Simulation summary

Crystal & Symmetry & Case & Functional & Remark & Result \\
\hline
Al$_{3}$Hf & I4/mmm, #139 & suspended (112)-oriented film, 0.7 nm in thickness,, D0_22 structure, 3 atomic layers thick & DFT (r2SCAN) & - & relaxed interlayer spacing (layers 1 and 2 from the top) 2.329 Å; relaxed interlayer spacing (layers 2 and 3 from the top) 2.329 Å \\
Ta$_{2}$Si & I4/mcm, #140 & suspended (100)-oriented film, 1.03 nm in thickness,, 10 atomic layers, symmetric Si termination & DFT (r2SCAN) & - & relaxed interlayer spacing (layers 1 and 2 from the top) 1.050 Å; relaxed interlayer spacing (layers 2 and 3 from the top) 0.998 Å; relaxed interlayer spacing (layers 3 and 4 from the top) 1.037 Å \\
ScAl & Pm$\bar{3}$m, #221 & suspended (100)-oriented film, 2.87 nm in thickness,, 17 atomic layers, symmetric Al termination & DFT (r2SCAN) & - & relaxed interlayer spacing (layers 1 and 2 from the top) 1.526 Å; relaxed interlayer spacing (layers 2 and 3 from the top) 1.705 Å; relaxed interlayer spacing (layers 3 and 4 from the top) 1.707 Å \\
Co & Fm$\bar{3}$m, #225 & suspended (110)-oriented film, 1.1 nm in thickness,, thickness of 9 atomic planes & DFT-PBEsol & - & relaxed interlayer spacing (layers 1 and 2 from the top) 1.063 Å; relaxed interlayer spacing (layers 2 and 3 from the top) 1.270 Å; relaxed interlayer spacing (layers 3 and 4 from the top) 1.219 Å \\
Al$_{3}$Ir & P6$_{3}$/mmc, #194 & suspended (0001)-oriented film, 0.39 nm in thickness,, 3 atomic planes thick, aluminum outermost on each side, initially 1.32 Å from the aluminum–iridium plane beneath & DFT (r2SCAN) & magnetic here, unlike the bulk, perhaps spuriously & relaxed interlayer spacing (layers 1 and 2 from the top) 1.268 Å; relaxed interlayer spacing (layers 2 and 3 from the top) 1.268 Å \\
CoSi & P213 & free-standing 0.76 nm thick (111) film, 12 atomic layers, unlike faces with the top one Co-terminated and cut 0.71 Å above the next Si layer, with 3 O atoms/nm² adsorbed in an ordered layer on the top face & DFT (r2SCAN) & magnetic here, unlike the bulk, perhaps spuriously & relaxed interlayer spacing (layers 1 and 2 from the top) 0.307 Å; relaxed interlayer spacing (layers 2 and 3 from the top) 0.903 Å; relaxed interlayer spacing (layers 3 and 4 from the top) 0.897 Å \\
HfSi$_{2}$ & Cmcm, #63 & suspended (010)-oriented film, 3.16 nm in thickness,, 21 atomic layers, Si termination top and bottom, bulk-truncated d$_{12}$(Si–Hf) = 2.10 Å & DFT (r2SCAN) & - & relaxed interlayer spacing (layers 1 and 2 from the top) 2.205 Å; relaxed interlayer spacing (layers 2 and 3 from the top) 0.606 Å; relaxed interlayer spacing (layers 3 and 4 from the top) 1.604 Å \\
TiSi & Pnma & free-standing 1.75 nm thick (001) film, 28 atomic layers, both faces Si/Ti-terminated and cut 1.13 Å above the next Si/Ti layer & DFT (r2SCAN) & - & relaxed interlayer spacing (layers 1 and 2 from the top, negative as they have swapped) -0.095 Å; relaxed interlayer spacing (layers 2 and 3 from the top) 0.934 Å; relaxed interlayer spacing (layers 3 and 4 from the top) 0.261 Å \\
Al$_{3}$Zr & I4/mmm, #139 & suspended (001)-oriented film, 2.8 nm in thickness,, D0_23 structure, 19-layer slab, both surfaces Al-terminated, cut plane 2.14 Å above the next mixed Al/Zr layer & DFT (r2SCAN) & - & relaxed interlayer spacing (layers 1 and 2 from the top) 2.087 Å; relaxed interlayer spacing (layers 2 and 3 from the top) 0.049 Å; relaxed interlayer spacing (layers 3 and 4 from the top) 2.063 Å \\
Mo$_{2}$N & I4$_{1}$/amd, #141 & suspended (001)-oriented film, 1.19 nm in thickness,, thickness of 18 atomic planes & DFT (r2SCAN) & - & relaxed interlayer spacing (layers 1 and 2 from the top, negative as they have swapped) -0.298 Å; relaxed interlayer spacing (layers 2 and 3 from the top) 0.392 Å; relaxed interlayer spacing (layers 3 and 4 from the top) 1.618 Å \\
NbSi$_{2}$ & P6$_{2}$22, #180 & suspended (10$\bar{1}$1)-oriented film, 0.43 nm in thickness,, 11 atomic planes, both surfaces truncated at the Si plane 0.67 Å above the next Si plane & DFT (r2SCAN) & the relaxation wasn't fully converged; magnetic here, unlike the bulk, perhaps spuriously & relaxed interlayer spacing (layers 1 and 2 from the top) 0.285 Å; relaxed interlayer spacing (layers 2 and 3 from the top) 0.434 Å; relaxed interlayer spacing (layers 3 and 4 from the top) 0.636 Å \\
Cu & Fm-3m & free-standing 1.07 nm thick (100) film, 6 atomic layers, with 7.8 N atoms/nm² adsorbed in an ordered layer on the top face & DFT (r2SCAN) & the adsorbed layer is unstable against desorbing as molecules & relaxed interlayer spacing (layers 1 and 2 from the top) 1.932 Å; relaxed interlayer spacing (layers 2 and 3 from the top) 1.799 Å; relaxed interlayer spacing (layers 3 and 4 from the top) 1.801 Å \\